When the yttrium–carbon complex (Y$_\text{Hf}$–C$_\text{O}$) in hafnium dioxide (Pca2$_1$) (lowest-energy configuration for each charge state) is calculated with HSE06 (remark: not checked against measurements), the change in formation energy at a hydrostatic volume change of -1.5% (charge +1, Fermi level at the valence band top) is 224 meV, the change in formation energy at a hydrostatic volume change of +1.5% (charge +1, Fermi level at the valence band top) is -224 meV, the change in formation energy at -2% biaxial strain in the (001) plane (charge +1, Fermi level at the valence band top) is 500 meV, the change in formation energy at +2% biaxial strain in the (001) plane (charge +1, Fermi level at the valence band top) is -510 meV, the change in formation energy at -1% strain under uniaxial stress along [100] (charge +1, Fermi level at the valence band top) is 15 meV and the change in formation energy at +1% strain under uniaxial stress along [100] (charge +1, Fermi level at the valence band top) is -18 meV.
We ran TASK on r2SCAN geometries on SiGe (F-43m) with Se on 6.25% of the Si sites (1.5×10²¹ cm⁻³) (ordered alloy, periodic array of neutral dopants, at the undoped r2SCAN lattice, site symmetry -43m, no spin-orbit coupling) (remark: not checked against measurements; its carriers are neither clearly free nor bound) and found that its energy of the conduction valley at L relative to the band edge (undoped host) is 0.541 eV.
When the polar Pca2₁ phase of Hf$_{0.5}$Zr$_{0.5}$O$_2$ with 3.12 cat.% Ba and compensating vacancies on 1.56% of O sites (Zr$_{16}$Hf$_{15}$BaO$_{63}$ SQS (one configuration), (111) film strained biaxially by -1%, collective polarization reversal with role reversal of polar and spacer layers) is calculated with LDA (remark: not checked against measurements), the switching barrier is 61.3 meV per formula unit, the energy of the reversed state relative to the start, with the dopants left in place is 37.0 meV per formula unit and the spontaneous polarization (half the charge switched along c) is 53.1 μC/cm².
When the reaction Ni(tmeda)Cl2* → NiCl2* + tmeda* on Ni/Si-terminated NiSi(111) precovered with 2.6 N(CH3)2 per nm² (1.54 nm² cell, tmeda: tetramethylethylenediamine) is calculated with harmonic transition-state theory on optB88-vdW//rev-vdW-DF2 (remark: the same calculation in rev-vdW-DF2 missed its lab check on clean surfaces' barriers; the path may rise further; any barrier to entering the layer is left out; only an estimate, as no saddle converged; may be too fast, as any rise to the separated fragments isn't counted), the log10 of the reaction probability per collision from the gas (300 °C, if the layer doesn't block it) is 0.0.
When substitutional vanadium on the indium site in cubic indium sesquioxide (charge +1, spin 1/2, on the In site with 6 O at a mean 2.19 Å, about C2 symmetry, nucleus: In with 6 O at 2.15 to 2.35 Å, 3.37 Å from the atom with the most spin, mean of 2 alike) is calculated with PBEsol on HSE06 geometries (remark: the isotropic part lacks core polarization), the isotropic ¹¹⁵In hyperfine coupling a is 78.4 MHz and the axial ¹¹⁵In hyperfine coupling b (A∥ = a + 2b) is 0.62 MHz.
We ran optB88-vdW//rev-vdW-DF2 on H loss from Ta(NH$_2$)I$_5$* to give Ta(NH)I$_5$* and H* on the N-terminated (10$\bar{1}$1) facet of epsilon-TaN (remark: this method puts whole depositions too far uphill; a pose with a barely broken bond is lower) and found that its reaction energy (each species adsorbed separately) is -0.77 eV.
When thermal ALD of CoSi2 on Co/Si-terminated CoSi2(110) from Co(iPr-dad)2, then SiHCl3, then H2 (doses: 10 Pa for 2 s then 100 Pa for 10 s then 100 Pa for 10 s, with 5 s purges, iPr-dad: 1,4-diisopropyl-1,4-diazabutadiene) is calculated with a mean-field microkinetic model on r2SCAN+rVV10//rev-vdW-DF2 (worse than guessing on published processes) (remark: this model missed its lab check; the model has no sink for the precursor's carbon, so any that stays limits growth; some by-products' volatility is assumed; etching, with solid C favoured; that may be false, as this functional puts deposition too far uphill; not yet steady; etching may be this functional's error), the net Co growth per cycle (400 °C) is -0.87 atoms/nm² and the net Si growth per cycle (400 °C) is -1.8 atoms/nm².
We ran r2SCAN on an O atom (bonded to 3 Ga and 1 Zn; 2.92 Å from the defect) at an O vacancy (charge 0; the missing O was bonded to 1 Ga and 3 Zn; nearest metals Zn at 1.2 Å, Ga at 1.4 Å, Zn at 3.0 Å, Zn at 3.2 Å and Ga at 3.2 Å) in amorphous multicomponent oxide with In, Ga and Zn cations in a mole ratio of 1:3:2 (remark: not checked against measurements; a learned potential made the glass; includes a lasting rearrangement of the glass; with the core hole its sign may differ) and found that its initial-state O 1s binding-energy shift (relative to its element's mean in the defect-free film) is 0.15 eV and its initial-state O 1s binding-energy shift (relative to the same atom without the defect) is -0.12 eV.
We ran G0W0@ωB97X-D3(BJ)//ωB97X-D3(BJ) on gaseous ZnMe(NEtMe) (name: (ethylmethylamido)(methyl)zinc) (remark: not checked against measurements) and found that its binding energy of occupied level 2 (counted from the highest, with levels of like energy grouped) is 10.2 eV, its binding energy of occupied level 3 (counted from the highest, with levels of like energy grouped) is 11.5 eV, its binding energy of occupied level 4 (counted from the highest, with levels of like energy grouped) is 12.3 eV, its binding energy of occupied level 5 (counted from the highest, with levels of like energy grouped) is 12.6 eV, its binding energy of occupied level 6 (counted from the highest, with levels of like energy grouped) is 13.3 eV and its binding energy of occupied level 7 (counted from the highest, with levels of like energy grouped) is 13.5 eV.
When interstitial Li at the Ga core of the perfect 60° dislocation in gallium monophosphide (F$\bar{4}$3m) (Burgers vector 1/2⟨110⟩, line along ⟨110⟩, glide plane (111), core structure: glide set, with a 5/7 ring and a single period, one defect per 15.4 Å of line) is calculated with r2SCAN (remark: this method missed its lab check in Si; the core shifts or is rebuilt, so it depends on the defects' spacing; includes the potential of a charged line, which depends on the cell), the binding energy to the dislocation (positive if they attract, Fermi level at mid-gap, charge -1 at the core and +1 in the bulk) is 0.35 eV and the binding energy to the dislocation (positive if they attract, charge +1) is 0.03 eV.
When the band of the Ga-O stretch of OH bonded to Ga (mixed with the bend of OH bonded to two Zn; the lower in wavenumber of 2 such; 2 modes per cell) at the reacting site before the step O-H* + WF6 → O-WF5* + HF on a-InGaZnO$_4$ surface at a coverage of 6.9 OH/nm² (1.2 nm² surface cell) is calculated with PBEsol (remark: not checked against measurements; one small patch, and a learned potential made the glass), the infrared intensity (per cell, field normal to the surface) is 31 km/mol.
We ran HSE06 on substitutional niobium on the zirconium site (Nb$_\text{Zr}$) in zirconium oxide (Pca2$_1$) (μ$_i$ = μ$_i$(pure element) for every species) (remark: a hybrid suits this metal reservoir poorly; not checked against measurements) and found that its formation energy with Fermi level at valence band top (charge -4) is 23.29 eV.
We ran r2SCAN ΔSCF on r2SCAN+rVV10 geometries on a C atom (bonded to 3 C) of intact adsorbed Ru(EtCp)2 on clean (0001) surface of β-Si$_3$N$_4$ (surface coverage 0.67 nm⁻²) (remark: not checked against measurements; the surface is metastable, as it has a lower form; partly dissociated, with a bond stretched by over 18%) and found that its initial-state part of the C 1s shift (relative to C bonded to 3 C and Ru in gaseous Ru(EtCp)2) is 1.99 eV.
We ran ωB97M-V/SMD//B3LYP-D4 with no outer waters on the aqueous conversion of [Ru(C3H2O4)2(OH)(H2O)]²⁻ (octahedral, doublet, ligand bound by 4 carboxyl O) to [Ru(C3H2O4)2(OH)(H2O)2]²⁻ (octahedral, doublet, ligand bound by 3 carboxyl O) (balanced by liquid water; ligand, in any protonation state: malonate) (remark: not checked against measurements) and found that its standard Gibbs energy change at 25 °C is 27.7 kJ/mol.
When interstitial Ir in α-Al2O3 (R-3c) (charge -2, spin 1/2, about C1 symmetry, nucleus: Ir with 4 Al at 2.21 to 2.53 Å and 4 O at 2.28 to 2.51 Å, part of the defect and with the most spin) is calculated with PBEsol on HSE06 geometries (remark: transition-metal guests' couplings missed their lab check; a lower, rearranged state exists; the orbital term is left out, and may be large; the isotropic part lacks core polarization), the axial ¹⁹³Ir hyperfine coupling b (A∥ = a + 2b) is 12.8 MHz.
We ran r2SCAN on a Si dangling bond (backed by two Si and one O) with As in place of the Si near the interface of HfSiO4 on Si(001) (0.6 Å into the Si from interface 2, the lower (001) face of Si against HfSiO4) (remark: one site in one model; not checked against measurements) and found that its passivation reaction energy (negative if exothermic) exchanging atoms with grey As and Si (Fermi level at mid-gap of Si) is -0.02 eV.
We ran HSE06 on substitutional nitrogen on the selenium site (N$_\text{Se}$) in ordered Mg$_{0.5}$Zn$_{0.5}$Se (P$\bar{4}$m2) (ordered alloy) (remark: a lower state may be missing; a further charge may be stable; not checked against measurements) and found that its highest stable charge is 1 e and its lowest stable charge is -1 e.
When one C atom on free-standing monolayer h-BN with a six-atom hole (one ring) is calculated with RPBE-D3(0) on r2SCAN+rVV10 geometries (remark: barely checked against measurements), the binding energy (at its deepest site, against the free atom, positive if bound) is 6.15 eV and the energy relative to an adatom on the pristine sheet (at its deepest site) is -5.12 eV.
When the reaction Ru(Me-amd)2(CO)2* → Ru(Me-amd)(CO)2* + Me-amd* on Ru(0001) precovered with 5.7 NH per nm² (1.59 nm² cell, Me-amd: N,N'-dimethylacetamidinate) is calculated with r2SCAN+rVV10//rev-vdW-DF2 (remark: the same calculation in rev-vdW-DF2 missed its lab check on clean surfaces' barriers; the clean surface was searched harder than the layer; it binds differently on the clean surface), the energy of the transition state less that on the clean surface, both relative to the gas is 1.69 eV.
We ran LDA on PBEsol geometries on randomly placed Mg atoms on Ti sites in titanium disilicide (Fddd) (11.9 defects per 100 lattice sites, i.e. 36% of the Ti sublattice) and found that its density of states at the Fermi level is 0.41 states/(eV atom).
When an In atom (neighbours O at 2.07, 2.11, 2.13, 2.17, 2.19 and 2.47 Å; nearest metal In at 3.23 Å; 5.08 Å from the defect) at an O vacancy with one H 2.0 Å away (charge 0; as H on metal; the missing O was bonded to 3 In and 1 Zn; the metals nearest to the vacant site are In at 1.9 Å, Ga at 1.9 Å, In at 2.5 Å, In at 3.0 Å and Zn at 3.0 Å) in amorphous multicomponent oxide with In, Ga and Zn cations in a mole ratio of 4:1:1 is calculated with r2SCAN (remark: a learned potential made the glass; the structure isn't a minimum in HSE06; it may ionize in a larger cell; this form is never the stable one in HSE06), the net s spin on the atom (in its PAW sphere) is 0.001 electrons, the net p spin on the atom (in its PAW sphere) is 0.000 electrons and the net d spin on the atom (in its PAW sphere) is 0.000 electrons.
When an isolated Ag adatom on Pt(111) under 1.5% biaxial compressive strain is calculated with transition-state theory on r2SCAN+rVV10 (remark: not checked against measurements; the program warned about an electronic state), the rate per path of hopping in the easiest direction (25 °C) is 1.8e+10 s⁻¹ and the rate per path of hopping in the easiest direction (100 °C) is 4.4e+10 s⁻¹.
When an O atom (bonded to 2 In and 2 Zn; 2.80 Å from the defect) at an O vacancy with one H 3.5 Å away (charge -1; as H on metal; the missing O was bonded to 1 In and 3 Zn; the metals nearest to the vacant site are Zn at 1.5 Å, Zn at 2.0 Å, Zn at 2.1 Å, In at 2.1 Å and In at 3.5 Å) in a-In-Zn-O (cation ratio In:Zn = 1:3) is calculated with HSE06 on r2SCAN geometries (remark: such values missed their lab check; a learned potential made the glass; it may ionize in a larger cell; metals trap two of the electrons, and in HSE06 such forms are almost never as stable as charge +1), the quadrupole coupling C_Q of ¹⁷O is 4.29 MHz.
We ran HSE06-D3(BJ)//r2SCAN+rVV10 on a neutral Be atom on Al's site in clean (11$\bar{2}$0) surface of AlN (cell area 1.07 nm²) (remark: includes a rearrangement of the surface; its electronic state is in doubt; its k-points omit Γ, so the gap may be too wide) and found that its computed gap of the thin slab with its surface states (with Be in the third atomic layer) is 0.50 eV, its highest occupied level of the slab (with Be in the third atomic layer, relative to vacuum) is -5.91 eV and its lowest unoccupied level of the slab (with Be in the third atomic layer, relative to vacuum) is -5.41 eV.
We ran r2SCAN on r2SCAN+rVV10 geometries on a Cl atom (in Cl2Ge; bonded to Ge, and to Ge of the surface; one of 2 alike) of reacted GeCl4 (split into Cl2Ge (on Ge) and 2 × Cl (on Ge)) on bare Ge(100), with buckled dimers (p(2×2)) (coverage 0.78 per nm²) (remark: other products may be lower) and found that its Bader charge of Cl (ground state) is -0.54 e, its Bader charge of Cl (with the core hole, counting its charge) is 0.03 e, its adsorbate's gain of Bader electrons with the core hole (which overstates the charge transfer) is 0.35 and its range of the initial-state Cl 2p3/2 shifts over the like atoms (highest less lowest) is 0.07 eV.
We ran RPBE//rev-vdW-DF2 on the reaction Al(N(CH3)2)(acac)* → Al(N(CH3)2)* + acac* on Al-terminated Ni2Al3(10-11) (acac: acetylacetonate) and found that its activation barrier from the adsorbed reactant is 1.21 eV.
When the reaction Al(iPr-amd)Cl* → AlCl* + iPr-amd* on Al/Cu-terminated η2-CuAl(001) (axes b < c < a) (iPr-amd: N,N'-diisopropylacetamidinate) is calculated with RPBE//rev-vdW-DF2 (remark: DFT didn't follow the whole path), the activation barrier from the adsorbed reactant is 1.16 eV.
We ran optB88-vdW//rev-vdW-DF2 on O$_3$(ads) → O$_2$(ads) + O(ads) on Ir(111) at an O precoverage of 9.7 nm⁻² (supercell area of 1.03 nm²) (remark: the same calculation in rev-vdW-DF2 missed its lab check on clean surfaces' barriers; the layer rearranges into a higher form than its reference, and a lower one may exist; the search may have missed a lower arrangement of the layer; the barrier may be too low, as DFT didn't follow the whole path; any barrier to entering the layer is left out) and found that its energy of the transition state relative to the gas-phase reactant is -1.61 eV.
When the reaction H2O(g) + Cl* → OH* + HCl(g) (exchange with a surface group; the molecule's H atom bonds to the surface group's Cl atom, and the rest of the molecule stays on the surface) at a surface Al atom on otherwise clean AlN(10$\bar{1}$0) surface (neighbouring N atom carrying H, lateral cell area 1.23 nm²) is calculated with HSE06-D3(BJ)//r2SCAN+rVV10 (remark: not checked against measurements), the adsorption energy before reaction (negative if bound) is 0.05 eV, the reaction energy (from the separated reactants to the separated products) is 0.80 eV, the reaction energy (from the separated reactants to the adsorbed products, before desorption) is -0.03 eV and the desorption energy of the gaseous product is 0.83 eV.
We ran PBEsol + Landauer transport on Sn segregated to the Σ17 (530)[001] symmetrical tilt grain boundary in body-centered cubic Mo (occupying Mo lattice sites, 1.15 solutes per nm²) (remark: the same calculation in r2SCAN missed its lab check on pure metals' clean boundaries; may not be converged) and found that its specific resistance added to the clean boundary's is 0.056 fΩ m², its specific resistance is 0.867 fΩ m², its mean electron reflection probability is 51.7 % and its Landauer conductance per area is 0.5968 ×10¹⁵ S/m².
We ran r2SCAN-D4/SMD//B3LYP-D4 with 12 explicit outer waters on the reaction [WO(OH)3(H2O)2] + H3PO4 ⇌ [WO(H2PO4)(OH)2(H2O)2] + H2O in aqueous solution (ligand, in any protonation state: phosphate) (remark: not checked against measurements, and ωB97M-V/SMD's mean absolute error on binding constants is 2.5 log units; a structure keeps a stray imaginary mode) and found that its log10 of the equilibrium constant at 25 °C is 1.1.
We ran HSE06 on a near-interface Ge vacancy in SiO$_2$/Ge(001) (Δz = 7.7 Å into Ge from interface 1, site with coordination 4 (all Ge)) (remark: one site in one model; not converged with the cell's size; this method missed its lab check) and found that its transition level above valence band of Ge (-1/-2) is 0.14 eV, its transition level below conduction band of Ge (-1/-2) is 0.53 eV, its transition level above valence band of amorphous SiO2 (-1/-2) is 3.54 eV, its transition level below conduction band of amorphous SiO2 (-1/-2) is 3.93 eV, its transition level above valence band of Ge (-2/-3) is 0.66 eV and its transition level below conduction band of Ge (-2/-3) is 0.00 eV.